AMSET without the carriers' screening of phonons (r2SCAN's bands fitted to HSE06's, with spin-orbit coupling) gives BiTeI (#166) (temperature: 600, bands: hse06, carriers: electrons, doping: 19) an electron mobility at 600 K (AMSET) of 26 cm²/Vs, an AMSET electron mobility along the second-best axis at 600 K of 38 cm²/Vs, a polar optical phonon (POP) fraction of intrinsic electron scattering at 600 K of 94 %, an intrinsic electron–polar-phonon scattering rate at 600 K of 173.0 per ps, an electron mobility at n = 10¹⁹ cm⁻³ and 600 K (AMSET) of 24 cm²/Vs and an n-type electrical conductivity from AMSET at a carrier density of 10¹⁹ cm⁻³ and T = 600 K of 38 S/cm.
HSEsol gives CdSc₂O₄ (#62) a volume of 11.3 Å³/atom.
r2SCAN predicts that Ge₂Si (#63) has a computed band gap of 0.38 eV.
HSE06+D3 gives K2BaTiO4 (Pnma) a volume of 17.1 Å³/atom.
r2SCAN predicts that the (112) ordered Hf₀.₇₅Ti₀.₂₅NiGe surface (#6) (treated as non-magnetic) has a surface energy γ of 2.04 J/m².
r2SCAN+rVV10 predicts that ordered BiOI₀.₂Cl₀.₈ (#130) has a theoretical density of 7.15 g/cc, an energy above the convex hull of competing phases of 26 meV atom⁻¹ and a crystal binding energy relative to isolated atoms of 3.64 eV per atom.
r2SCAN predicts that CaMnO3 (Pnma) has a shear modulus μ of 114 GPa and an E-modulus of 288 GPa.
r2SCAN+U predicts that MnSnGeO6 (Pna21) has a volume of 10.0 Å³/atom.
r2SCAN+rVV10 gives InCl₂F (#71) a volume of 22.1 Å³/atom.
r2SCAN gives Cs₂SrGeO₄ (#14) a volume of 20.2 Å³/atom.
r2SCAN+rVV10 predicts that OsAs2P2 (P21/c) has a bulk elastic modulus of 159 GPa.
r2SCAN+D4 predicts that GeNbTe₃ (#156) has a volume of 28.2 Å³/atom.
r2SCAN+rVV10 gives SnNbO₄ (#8) a formation energy of -2.36 eV per atom.
r2SCAN+U gives NaFePtO₄ (#10) a shear modulus μ of 46 GPa and an E-modulus of 117 GPa.
r2SCAN gives AgAuZn2 (P21) a theoretical density of 11.37 g/cc, an energy above the convex hull of competing phases of 19 meV atom⁻¹, a crystal binding energy relative to isolated atoms of 2.45 eV per atom and an electronic DOS g(EF) of 0.26 per eV per atom.
PBEsol predicts that V2AlC MAX phase (P63/mmc) has an electrical resistivity of a square nanowire 8 nm wide at room temperature of 21.0 micro-ohm cm.
Boltzmann equation in PET-MAD, on a structure that the potential relaxed and DFT didn't gives SrTiPd2Sb2 (I-42d) (temperature: 300) an average phonon thermal conductivity at room temperature from Boltzmann transport with an ML potential of 0.66 W m⁻¹ K⁻¹, a lattice thermal conductivity along the most conductive direction at room temperature from the Boltzmann transport equation with a machine-learned potential of 0.75 W m⁻¹ K⁻¹, a smallest principal value of the MLIP-based BTE lattice thermal conductivity tensor at room temperature of 0.62 W m⁻¹ K⁻¹, a κL anisotropy (max/min) at room temperature from the phonon BTE with an ML potential of 1.21, a directionally averaged lattice thermal conductivity κL of the isotopically pure crystal at room temperature from the phonon BTE with an ML potential of 0.66 W m⁻¹ K⁻¹ and a mean frequency-normalised phonon linewidth at room temperature from MLIP-based Boltzmann transport of 4.90 %.
Boltzmann equation in PET-MAD, on a structure that the potential relaxed and DFT didn't gives GaAlO₃ (#148) (temperature: 300) an average phonon thermal conductivity at room temperature from Boltzmann transport with an ML potential of 15.16 W m⁻¹ K⁻¹, a lattice thermal conductivity along the most conductive direction at room temperature from the Boltzmann transport equation with a machine-learned potential of 16.75 W m⁻¹ K⁻¹, a smallest principal value of the MLIP-based BTE lattice thermal conductivity tensor at room temperature of 14.37 W m⁻¹ K⁻¹, a κL anisotropy (max/min) at room temperature from the phonon BTE with an ML potential of 1.17, a directionally averaged lattice thermal conductivity κL of the isotopically pure crystal at room temperature from the phonon BTE with an ML potential of 15.28 W m⁻¹ K⁻¹ and a mean frequency-normalised phonon linewidth at room temperature from MLIP-based Boltzmann transport of 1.34 %.
r2SCAN+rVV10 gives Nb₂Ru₄CdSn (#141) a shear modulus μ of 111 GPa and an E-modulus of 288 GPa.
PBEsol predicts that the (110) VTc₂Si surface (#123) has a surface energy γ of 2.59 J/m².
r2SCAN with independent particles and HSE06's gap, at long wavelengths gives LiNbO₂ (#194) an independent-particle birefringence Δn in the long-wavelength limit of 0.954 and a long-wavelength refractive index (IPA) of 2.79.
r2SCAN+U gives the (101̄) Ag₃Cu₅O₄ surface (#12) an ionisation energy of 5.72 eV.
r2SCAN+D4 gives Mo₂Si₂P₅ (#160) a bulk elastic modulus of 66 GPa.
r2SCAN gives W₅B₄C₃ (#187) a theoretical density of 13.86 g/cc, an energy above the convex hull of competing phases of 11 meV atom⁻¹, a crystal binding energy relative to isolated atoms of 7.56 eV per atom and an electronic DOS g(EF) of 0.10 per eV per atom.